Computed values

B2GP-PLYP-D3(BJ)//ωB97X-D3(BJ) run on gaseous W(NH2), name: amidotungsten (remark: a ground state's spin is unsure) finished: electronic energy of the sextet relative to the quartet = 0.25 eV
r2SCAN ΔSCF on r2SCAN+rVV10 geometries run on amorphous Al2O3 with 7.2 OH per nm², C atom (bonded to H and 2 N) of intact adsorbed imidazole, coverage 0.90 per nm² (remark: not checked against measurements; one small patch, and a learned potential made the glass; the surface is metastable, as it has a lower form) finished: core-level C 1s binding-energy shift (relative to C bonded to H and 2 N in gaseous imidazole) = 0.57 eV, initial-state part of the C 1s shift (relative to C bonded to H and 2 N in gaseous imidazole) = 1.62 eV, final-state (screening) part of the C 1s shift (relative to C bonded to H and 2 N in gaseous imidazole) = -1.05 eV
PBE0-D3(BJ)//ωB97X-D3(BJ) run on the gas-phase dissociative ionization e⁻ + WF4(OH) → WF3(OH)⁺ + F + 2 e⁻ (remark: not checked against measurements) finished: thermochemical threshold energy at 0 K = 12.99 eV
ωB97M-V/C-PCM//B3LYP-D4 with no outer waters run on aqueous equilibrium [Sb(OH)4]⁻ + C2H2O4 ⇌ [Sb(C2O4)(OH)2]⁻ + 2 H2O, ligand, in any protonation state: oxalate (remark: not checked against measurements, and ωB97M-V/SMD's mean absolute error on binding constants is 8.1 log units) finished: log10 of the equilibrium constant at 25 °C = 18.7
r²SCAN run on wurtzite-type Al₀.₆₇Sc₀.₃₃N with boron substituted on 8.33% of the cation sites, (0001)-oriented film at -2% biaxial strain, single Al₂₈Sc₁₆B₄N₄₈ special quasirandom structure (remark: not checked against measurements) finished: static permittivity perpendicular to c (at fixed strain) = 10.02, static permittivity along c (at fixed strain) = 14.28
PBEsol ΔSCF on r2SCAN geometries run on diamond cubic Si in Fd-3m, complex of Ga on a lattice site and Sb on a lattice site (Ga_Si–Sb_Si), charge 0, atom: Ga with 3 Si at 2.36 Å and 1 Sb at 2.60 Å, part of the defect (remark: such values missed their lab check, which had only other elements; one k-point can split like atoms by about 0.3 eV) finished: core-level Ga 2p binding-energy shift (relative to Ga on Si's site at charge -1) = 0.58 eV
PBE0-D3(BJ)//ωB97X-D3(BJ) run on the gas-phase dissociative ionization e⁻ + Mg(CF3)Cl → Mg(CF3) + Cl⁺ + 2 e⁻ (remark: not checked against measurements) finished: thermochemical threshold energy at 0 K = 17.58 eV
r²SCAN run on InGaZnO₄ in the amorphous state, Ga atom (bonded to 4 O; 2.92 Å from the defect) at interstitial H (charge +1; as a hydroxyl; nearest metals Ga at 2.3 Å, Ga at 2.4 Å, Zn at 2.6 Å, Zn at 2.6 Å and Ga at 2.9 Å) (remark: not checked against measurements; a learned potential made the glass; without the cell's charged background, about 0.2 eV higher per unit of positive charge; with the core hole its sign may differ) finished: initial-state Ga 1s binding-energy shift (relative to its element's mean in the defect-free film) = 0.00 eV, initial-state Ga 1s binding-energy shift (relative to the same atom without the defect) = 0.06 eV
ωB97X-D3(BJ) run on gaseous RuCl3(OH)⁺, doublet, cation of: trichloro(hydroxo)ruthenium finished: highest Hirshfeld spin population on one Cl atom = 0.15, Hirshfeld spin population on the hydroxo ligand = 0.06
r2SCAN-D4//ωB97X-D3(BJ) run on the gas-phase dissociative electron attachment e⁻ + MeOCH2CH2OMe → CH3OCH2CH2⁻ (as loosely held pieces) + OCH3, parent molecule: 1,2-dimethoxyethane (remark: not checked against measurements) finished: thermochemical threshold energy at 0 K = 2.28 eV
RPBE on rev-vdW-DF2 geometries run on single Mn atom on freestanding monolayer 1H-TaS₂ with an O_S substitutional defect in the upper face (remark: the same calculation in r2SCAN+rVV10 missed its lab check) finished: binding energy (at its deepest site, against the free atom, positive if bound) = 3.11 eV, energy relative to the free atom (at the transition state for passing through) = -0.10 eV, energy relative to an adatom on the pristine sheet (at its deepest site) = -0.12 eV, energy relative to an adatom on the pristine sheet (at the transition state for passing through) = 2.89 eV
r2SCAN+rVV10 run on a-HfO₂ (6.7 OH/nm²), reaction O-[C6H11]* + Hf(NMe2)4 → O-Hf(NMe2)3* + [C6H11]NMe2 (Hf(NMe2)4 = tetrakis(dimethylamido)hafnium) at a full inhibitor layer of 3-hexyne (bound by hexyne + H* → C6H11*; 2.5 per nm²), 1.19 nm² surface unit cell (remark: an unconfirmed saddle; one patch of a glass that a learned potential made) finished: Bader charge of the reacting O atom at the transition state = -1.19 e, Bader charge of the reacting C atom at the transition state = 0.36 e, Bader charge of the reacting Hf atom at the transition state = 2.49 e, Bader charge of the reacting N atom at the transition state = -1.08 e
harmonic transition-state theory on optB88-vdW//rev-vdW-DF2 run on the reaction H2* + F* → HF* + H* on Si-terminated hexagonal MoSi2(10-11) (remark: the same calculation in rev-vdW-DF2 missed its lab check on barriers; DFT didn't follow the whole path) finished: log10 of the forward rate constant in s⁻¹ (200 °C, per site at unit coverages) = -5.1, log10 of the forward rate constant in s⁻¹ (300 °C, per site at unit coverages) = -2.6, log10 of the forward rate constant in s⁻¹ (400 °C, per site at unit coverages) = -0.9, log10 of the backward rate constant in s⁻¹ (300 °C, per site at unit coverages) = 5.9
r2SCAN ΔSCF run on a-InGaO (In:Ga = 2:1), nearest metal to an H on metal at an O vacancy holding one H (charge +1) (remark: not checked against measurements; a learned potential made the glass; without the cell's charged background, about 0.2 eV higher per unit of positive charge; some sites include a lasting rearrangement of the glass) finished: core-level In 3d binding-energy shift (relative to its element's mean in the defect-free film, mean over 4 sites where that is In) = 0.08 eV, core-level In 3d binding-energy shift (relative to its element's mean in the defect-free film, lowest of 4 sites where that is In) = -0.30 eV, core-level In 3d binding-energy shift (relative to its element's mean in the defect-free film, highest of 4 sites where that is In) = 0.44 eV
optB88-vdW//rev-vdW-DF2 run on reaction Ru(C2H5)Cp(CO)2* + H* → RuCp(CO)2* + C2H6* on Ru(10-15) (remark: the same calculation in rev-vdW-DF2 missed its lab check; a much lower path may exist) finished: activation barrier from the separately adsorbed reactants = 2.04 eV
rev-vdW-DF2 run on the reaction CHCHO* → CHCO* + H* on W(110) finished: C-H distance in the transition state (breaking bond) = 1.37 Å, magnitude of the transition state's imaginary frequency (rigid slab) = 486 cm-1, net Bader charge on the adsorbate in the transition state = -1.50 e, zero-point correction to the forward barrier = -0.12 eV
r2SCAN+rVV10 run on H₂S/α-quartz SiO₂(0001) (9.7 F nm⁻²), undissociated, 0.70 molecules/nm² (remark: not checked against measurements) finished: adsorption energy (negative if bound) = -0.23 eV
r2SCAN+rVV10 run on wurtzite GaN co-doped with Ca (12.5% of cation sites) and Hf (12.5% of cation sites), fully relaxed, single Ga₃₆Ca₆Hf₆N₄₈ SQS, single domain (remark: this method missed its lab check) finished: piezoelectric constant d33 = 8.6 pm/V, piezoelectric constant d31 = -3.6 pm/V, piezoelectric constant d15 = -3.7 pm/V, piezoelectric constant d33,f of a clamped film (along c) = 5.45 pm/V
r²SCAN run on RuSi in Pm-3m, free-standing 0.48 nm diameter [110] nanowire, 6 atoms per repeat, as Ru3Si3 finished: density of states at the Fermi level (broadened, with the Fermi level inside its gap) = 0.242 states/(eV atom)
r2SCAN on PBEsol geometries run on hexagonal NbSi₂ in P6₂22, randomly placed Nb atoms on Si sites, c = 3.2/100 per lattice site, or 5% relative to Si sites only finished: density of states at the Fermi level = 0.38 states/(eV atom)
PBE0-D3(BJ)//ωB97X-D3(BJ) run on gas-phase dissociative electron attachment e⁻ + GeMe3(SiMe3) → GeMe2(SiMe3) + CH3⁻ (remark: not checked against measurements) finished: thermochemical threshold energy at 0 K = 3.25 eV
LDA run on anatase TiO₂ co-doped with 1 Nd on Ti and 1 F on O sites per 8 formula units, most stable configuration found, fully relaxed cell, Cm symmetry, parent anatase axes a ≤ b (remark: the same calculation in PBEsol on the r2SCAN+rVV10 structure missed its lab check) finished: optical permittivity along a = 5.75, optical permittivity along b = 6.28, optical permittivity along c = 5.73
HSE06 ΔSCF run on SiO₂/4H-SiC structure with polar interfaces, Si atom (bonded to 1 O at 1.64 Å and 3 C at 1.88 to 1.89 Å; 2.2 Å from the defect's centre; 0.3 Å into the 4H-SiC from the interface at the C face (000-1) of 4H-SiC) at interstitial C (charge 0; 2.4 Å into the 4H-SiC from the interface at the C face (000-1) of 4H-SiC) in a stack (remark: atoms' shifts narrowly missed their lab check; one small model of the interface; the frozen core made Si's shifts 12% too large in test molecules) finished: core-level Si 2p binding-energy shift (relative to the mean line inside the 4H-SiC without the defect) = 0.65 eV
r²SCAN run on cubic RuAl in Pm-3m, Ti on Al's site at the antiphase boundary on (110), 1/2[1-11] shift, after a sideways translation away from the ideal geometry finished: Bader charge of Ti (on the site nearest the fault plane) = 1.42 e, distance from Ti to its nearest atom (on the site nearest the fault plane) = 2.516 Å, distance from Ti to its nearest atom (far from the fault) = 2.606 Å, relaxation volume (far from the fault) = 2.4 Å³
LAK + Boltzmann transport run on Al-terminated CsCl-type NiAl(100) roughened by 0.5 monolayer of its own atoms on random lattice sites, 2-sample average, 131 Å² lateral cell (remark: the same calculation in r2SCAN missed its lab check on pure metals) finished: diffuseness 1 - p of electron scattering (share of drift momentum lost, 0 if specular) = 0.843, added resistivity times thickness per surface of a thick film = 9.51 μΩ cm nm
CCSD(T)//ωB97X-D3(BJ) run on gas-phase ligand exchange between ScBr₃ and AlI₃ to form ScBr₂I and AlBrI₂ (remark: not checked against measurements) finished: reaction enthalpy at 298 K = 2.8 kJ/mol
B2GP-PLYP-D3(BJ)//ωB97X-D3(BJ) run on reaction RuBr₂(CO)₂(g) + e⁻ → RuBr₂(CO)(g) + CO⁺(g) + 2e⁻ (remark: not checked against measurements) finished: thermochemical threshold energy at 0 K = 15.98 eV
r2SCAN ΔSCF on r2SCAN+rVV10 geometries run on bare AlN(10-10), C atom (bonded to 2 O, and to N of the surface) of intact adsorbed CO2, coverage 1.08 per nm² (remark: not checked against measurements; less sure, as electrons probably drifted into a level that the hole pulls down) finished: core-level C 1s binding-energy shift (relative to C bonded to 2 O in gaseous CO2) = -3.43 eV, final-state (screening) part of the C 1s shift (relative to C bonded to 2 O in gaseous CO2) = -3.22 eV
r2SCAN on r2SCAN+rVV10 geometries run on adsorbate-free CoSi₂(111) cut to expose an intact Si-Co-Si sandwich layer, intact adsorbed SOCl2, surface coverage 0.91 nm⁻² (remark: at best metastable, as a reacted form is lower) finished: work function with the adsorbate = 5.64 eV
RPBE on rescaled r2SCAN geometries run on cubic Ag in Fm-3m, In-Rh pair (In on Ag's site and Rh on Ag's site), 108-atom host supercell (remark: the same calculation in r2SCAN missed its lab check on indium's pairs in Cu and Ag) finished: binding energy (of the most stable configuration found, positive if they attract) = 0.175 eV
r2SCAN+rVV10 run on clean rutile SnO₂(110) surface, etch step CHF3(g) → CF2 (near the surface, with no covalent bond to it) + F (on 1 Sn) + H (on 1 O) (CHF3 breaking its C-F bond), 1.29 nm² supercell (remark: not checked against measurements; sensitive to the slab's thickness) finished: adsorption energy before reaction (negative if bound) = -0.79 eV
r²SCAN run on a-InZnO (In:Zn = 1:1), O atom (bonded to 4 Zn; 3.34 Å from the defect) at an O vacancy (charge 0; the missing O was bonded to 1 In and 3 Zn; nearest metals In at 1.5 Å, Zn at 1.7 Å, Zn at 2.4 Å, Zn at 2.4 Å and In at 3.4 Å) (remark: not checked against measurements; a learned potential made the glass; with the core hole its sign may differ) finished: initial-state O 1s binding-energy shift (relative to its element's mean in the defect-free film) = 0.32 eV, initial-state O 1s binding-energy shift (relative to the same atom without the defect) = 0.00 eV